Cl-covered Si(001)-2×1, strained by +1.5% in its plane, reaction GeH4(g) + Cl* → H* + GeH3Cl(g) (exchange with a surface group; the two bonds swap partners) at a surface Si atom, 2.44 nm² cell | rev-vdW-DF2//r²SCAN+rVV10 (remark: not checked against measurements) | E_ads of the unreacted molecule (negative = bound): -0.13 eV | E(separated products) − E(separated reactants): 0.26 eV | reaction energy from separated reactants to adsorbed products, before desorption: 0.19 eV | desorption energy of the gas-phase product: 0.07 eV